Calculated properties

We ran ωB97M-V//ωB97X-D3(BJ) on gaseous Zn(OSiH3) (name: (siloxo)zinc) (remark: the ion is at best metastable) and found that its change in the cation's energy on relaxing from the neutral's geometry is -0.25 eV. We ran HSE06 on r2SCAN geometries on an O atom (bonded to 3 In and 1 Ga; 3.37 Å from the defect) at an O vacancy (charge 0; the missing O was bonded to 3 In; nearest metals In at 1.7 Å, In at 1.9 Å, In at 2.6 Å, Ga at 3.4 Å and Ga at 3.5 Å) in amorphous InGaO_x (In/Ga = 1/1) (remark: such values missed their lab check; a learned potential made the glass; the sign means little, as η is near 1) and found that its quadrupole coupling C_Q of ¹⁷O is -2.57 MHz. We ran ωB97M-V with measured sublimation enthalpies on the reaction MoH2(EtCp)2(g) + 14 HCOOH(g) → Mo(s) + 28 CO(g) + 24 H2(g) (remark: this method missed its lab check) and found that its reaction enthalpy at 298 K is 22.44 eV. When CH3C(CH2)N* dissociation into CH3CCH2* and N* on the N-terminated ε-TaN(10-11) surface is calculated with rev-vdW-DF2 (remark: this method missed its lab check), the activation barrier from the adsorbed reactant is 1.61 eV. When a Mo atom (in ClMoO2; bonded to 2 O and Cl, and to 2 Ge of the surface) of the adsorbed product of the step MoO2Cl2 → MoO2Cl* + Cl* on pristine p(2×2)-reconstructed Ge(100) with buckled dimers (adsorbate coverage of 0.78 per nm²) is calculated with r2SCAN on r2SCAN+rVV10 geometries (remark: the product may have lower forms; less sure, as electrons probably drifted into a level that the hole pulls down), the Bader charge of Mo (with the core hole, counting its charge) is 1.52 e and the adsorbate's gain of Bader electrons with the core hole (which overstates the charge transfer) is 0.93. We ran r2SCAN + harmonic transition-state theory on H migration by the interstitial mechanism in Au (Fm-3m) (no tunneling, under 1 bar of H2, as if the solution stayed dilute and no compound formed) (remark: this method missed its lab check on activation energies) and found that its log10 of the permeability in atoms/(m s) (100 °C) is 5.6, its log10 of the permeability in atoms/(m s) (400 °C) is 11.8 and its log10 of the permeability in atoms/(m s) (800 °C) is 14.7. When Si-F bond cleavage in SiH(SiH3)2-F (cluster model of halogen-etched Si) by aqueous OH⁻ (plus 3 explicit H2O, etchant conc. 1 M, proceeding associatively) is calculated with ωB97M-V/SMD//B3LYP-D4 (remark: this method missed its lab check; rough, as its top isn't a saddle), the Gibbs energy barrier at 25 °C (largest rise from the reactants or any minimum reached first) is 33.8 kJ/mol and the log10 of the Eyring rate per bond in s⁻¹ (25 °C, 1 mol/L of etchant) is 6.9. We ran B3LYP-D4/C-PCM with 12 explicit outer waters on [Si(C6H5O2)(OH)3] in aqueous solution (tetrahedral, singlet, ligand bound by 1 phenolic O, protonated at phenolic O; ligand, in any protonation state: catecholate) and found that its mean bond length from Si to the ligand's phenolic O is 1.647 Å, its mean bond length from Si to hydroxide is 1.631 Å, its number of hydrogen bonds donated to the outer waters is 3 and its number of hydrogen bonds accepted from the outer waters is 4. We ran rev-vdW-DF2 on the reaction Cu(dmap)2* → Cu(CH3N(CH3)CH2CH(CH2)O)(dmap)* + H* on Al-terminated θ-CuAl2(001) precovered with 21.9 Cu per nm² (1.83 nm² cell, dmap: 1-dimethylamino-2-propoxide) (remark: this method missed its lab check on clean surfaces' barriers; the layer has a lower arrangement that the search missed; the barrier may be far too high, as the path may not begin at the reactant's lowest pose; the surface itself rearranges; the layer rearranges into a lower form than its reference; the layer is metastable; it binds differently on the clean surface) and found that its energy of the transition state less that on the clean surface, both relative to the gas is 0.74 eV. We ran HISS on a Co substitutional on Hf in m-HfO2 (net spin moment: 4 μB for charge -1, 3 μB for charge -2) (remark: such values missed their lab check) and found that its emission width at 0 K (electron capture at charge -1) is 0.57 eV. We ran B3LYP-D4/C-PCM on the third transition state in the aqueous oxidation of the Si-Si bond of Si(SiH3)2F-SiH3 (a cluster model of silicon) by HO2⁻ (3 further explicit waters, etchant at 1 mol/L, multistep oxidation; at this point: Si-O forms and Si-O breaks) and found that its Si-Si distance (bond to the leaving group) is 2.334 Å, its magnitude of the imaginary frequency is 34 cm-1, its Si-O distance (forming bond) is 2.776 Å and its angle between the forming bond and the bond to the leaving group is 46 degrees. We ran HSE06-D3(BJ)//r2SCAN+rVV10 with a CCSD(T) cluster correction on the reaction O-MoCl4* + H2S → O-MoCl3(SH)* + HCl (co-reactant's ligand exchange; following O-H* + MoCl5 → O-MoCl4* + HCl; the grafted Mo is bonded to one O of the surface) on α-cristobalite SiO2(101) with 4.9 Q3 silanols (single Si-OH) per nm² (1.63 nm² surface cell) (remark: not checked against measurements) and found that its adsorption energy before reaction (negative if bound) is -0.70 eV, its reaction energy (from the separated reactants to the separated products) is -0.02 eV, its reaction energy (from the separated reactants to the adsorbed products, before desorption) is -0.48 eV and its desorption energy of the gaseous product is 0.46 eV. When the reaction Ti(N(CH3)2)2(C2H5)Cl* + H* → Ti(N(CH3)2)2Cl* + C2H6* on Al-terminated Al3Ti(110) is calculated with rev-vdW-DF2, the Ti-C distance in the transition state (breaking bond) is 2.30 Å, the C-H distance in the transition state (forming bond) is 1.55 Å, the magnitude of the transition state's imaginary frequency (rigid slab) is 968 cm-1, the net Bader charge on the adsorbate in the transition state is -1.52 e and the zero-point correction to the forward barrier is -0.03 eV. We ran HSE06 on r2SCAN geometries on a Zn atom (neighbours O at 1.88, 1.96 and 2.00 Å; nearest metal In at 3.02 Å; 2.09 Å from the defect) at an O vacancy (charge +1; the missing O was bonded to 1 In and 2 Zn; nearest metals Zn at 2.1 Å, Zn at 2.2 Å, In at 2.2 Å, Zn at 3.5 Å and In at 5.0 Å) in a-InGaZnO4 at a low density of 5.24 g/cm³ (remark: not checked against measurements; a learned potential made the glass; the isotropic part lacks core polarization; this form is never the stable one in HSE06) and found that its isotropic ⁶⁷Zn hyperfine coupling is 31.3 MHz, its principal ⁶⁷Zn hyperfine value (smallest in size) is 27.1 MHz, its principal ⁶⁷Zn hyperfine value (middle in size) is 30.8 MHz and its principal ⁶⁷Zn hyperfine value (largest in size) is 36.0 MHz. We ran LAK on r2SCAN geometries on an O atom (bonded to 2 In, 1 Ga and 1 Zn; to 2 In, 2 Ga and 1 Zn without the defect; 2.35 Å from the defect) at an O vacancy (charge 0; the missing O was bonded to 2 In and 1 Ga; nearest metals Ga at 1.4 Å, In at 1.8 Å, In at 2.3 Å, Zn at 2.7 Å and Zn at 3.4 Å) in amorphous mixed oxide of indium, gallium and zinc in the atomic proportions 4:2:3 (remark: such values missed their lab check; a learned potential made the glass) and found that its quadrupole coupling C_Q of ¹⁷O is 2.24 MHz. When the three-layer twin on (111) in ZnS (F-43m) (two interfaces together, periodic repeat of 56 Å) is calculated with DFT-r2SCAN (remark: not checked against measurements; a shift away from the gap comes only from the repetition), the calculated band gap narrowing is -0.006 eV, the valence band edge relative to the perfect crystal's is 0.003 eV and the conduction band edge relative to the perfect crystal's is 0.009 eV.